Calculated properties

Task: estimate the DFT-LDA result for a lead atom occupying an aluminum lattice site (site 4 of 5) in Al5As6Ga (No. 8) (6.67% Pb) (remark: doubtful).
Answer: net spin moment of the cell 0.000 μB and largest spin moment on one atom 0.000 μB

Task: estimate the DFT-LDA result for a neutral missing hydrogen atom in brucite (H2MgO2) (45-atom cell).
Answer: net spin moment of the cell 1 μB and largest spin moment on one atom 0.605 μB

Q: What does r2SCAN meta-GGA give for In substituting for Cd in α-CdSO4 (Pmn21) (1 in 4) (remark: doubtful)?
A: The net spin moment of the cell is 0.397 μB and the largest spin moment on one atom is 0.196 μB.

Task: estimate the DFT (PBEsol) result for a boron atom occupying a silicon lattice site (site 1 of 2) in HfO8Si2Sn (No. 119) (1 in 6).
Answer: net spin moment of the cell 0.999 μB and largest spin moment on one atom 0.184 μB

Task: estimate the r2SCAN meta-GGA result for a nickel atom occupying a lithium lattice site in H6LiSrTi (No. 216) (1 in 4) (remark: doubtful).
Answer: net spin moment of the cell 3 μB and largest spin moment on one atom 1.062 μB

Task: estimate the r²SCAN+rVV10 result for a neutral Al vacancy (site 2 of 4) in Al4Se3S (P3m1) (32-atom cell) (remark: doubtful: the moment doesn't fit the electron count, so bands are partly filled on this k-mesh).
Answer: net spin moment of the cell 0.556 μB and largest spin moment on one atom 0.037 μB

Q: What does DFT (PBEsol) give for a germanium atom occupying a phosphorus lattice site (site 1 of 2) in Al5As2P2Sb (No. 44) (1 in 6) (remark: doubtful)?
A: The net spin moment of the cell is 0.435 μB and the largest spin moment on one atom is 0.048 μB.

Task: estimate the AM05 result for a neutral tellurium antisite on the antimony site (site 1 of 3) in a sheet of BiSb3Te6 (20-atom cell) (remark: doubtful).
Answer: net spin moment of the cell 0.280 μB and largest spin moment on one atom 0.106 μB

Task: estimate the DFT (PBEsol) result for a neutral missing oxygen atom in rhombohedral BiFeO3 (No. 161) (40-atom cell).
Answer: net spin moment of the cell 0.000 μB and largest spin moment on one atom 3.388 μB

Task: estimate the HSE06 hybrid DFT result for an iodine atom occupying a selenium lattice site (3-fold site) in Nb4Se8V (No. 194) (1 in 16).
Answer: net spin moment of the cell 3.828 μB and largest spin moment on one atom 1.993 μB

Task: estimate the DFT (PBE) result for a neutral H interstitial in Si6GeC5 (P31m) (36-atom cell).
Answer: net spin moment of the cell 0.926 μB and largest spin moment on one atom 0.084 μB

Task: estimate the PBE+D3 result for a neutral missing antimony atom (site 5 of 6) in Al5GaSb6 (No. 6) (24-atom cell) (remark: doubtful).
Answer: net spin moment of the cell 0.000 μB and largest spin moment on one atom 0.000 μB

Task: estimate the DFT-LDA result for N substituting for O (2-fold site) in MoO3-II (P21/m) (4.17% N).
Answer: net spin moment of the cell 1 μB and largest spin moment on one atom 0.630 μB

Q: What does SCAN give for the neutral gallium self-interstitial in ordered In0.2Ga0.8N (No. 82) (30-atom cell)?
A: The net spin moment of the cell is 1 μB and the largest spin moment on one atom is 0.143 μB.

Q: What does r2SCAN meta-GGA give for Ge substituting for Ga (3-fold site) in FeGa3 (P42/mnm) (8.33% Ge)?
A: The net spin moment of the cell is 1 μB and the largest spin moment on one atom is 0.609 μB.

Q: What does DFT (PBEsol) give for As substituting for S in Na3AuS2 (R-3c) (25% As)?
A: The net spin moment of the cell is 1 μB and the largest spin moment on one atom is 0.279 μB.

Q: What does rSCAN give for a neutral missing phosphorus atom (site 4 of 6) in AlGa2P3 (No. 156) (36-atom cell) (remark: doubtful)?
A: The net spin moment of the cell is 0.490 μB and the largest spin moment on one atom is 0.053 μB.

Q: What does r²SCAN+rVV10 give for N substituting for O in Li3OCl (Pm-3m) (1 in 8)?
A: The net spin moment of the cell is 1 μB and the largest spin moment on one atom is 0.560 μB.

Q: What does DFT (PBEsol) give for a neutral Ga vacancy in In3GaP4 (R3m) (32-atom cell) (remark: doubtful)?
A: The net spin moment of the cell is 0.243 μB and the largest spin moment on one atom is 0.024 μB.

Q: What does optB88-vdW give for a neutral missing silicon atom (site 11 of 11) in GeSi11 (No. 8) (36-atom cell) (remark: doubtful)?
A: The net spin moment of the cell is 0.499 μB and the largest spin moment on one atom is 0.106 μB.

Q: What does DFT (PBE) give for a mercury atom occupying a boron lattice site in calcite-type BInO3 (1 in 8)?
A: The net spin moment of the cell is 1 μB and the largest spin moment on one atom is 0.199 μB.

Q: What does rev-vdW-DF2 give for Si substituting for Sb (5-fold site) in orthorhombic Sb2Se3 (Pnma) (6.25% Si)?
A: The net spin moment of the cell is 1 μB and the largest spin moment on one atom is 0.178 μB.

Q: What does r²SCAN+D3(BJ) give for a neutral missing hafnium atom (7-fold site) in CdHfO3 (No. 8) (30-atom cell)?
A: The net spin moment of the cell is 2 μB and the largest spin moment on one atom is 0.490 μB.

Task: estimate the r2SCAN meta-GGA result for a silver atom occupying a cobalt lattice site in CoH2O2 (No. 12) (1 in 6) (remark: doubtful: the moment doesn't fit the electron count, so bands are partly filled on this k-mesh).
Answer: net spin moment of the cell 3.246 μB and largest spin moment on one atom 2.707 μB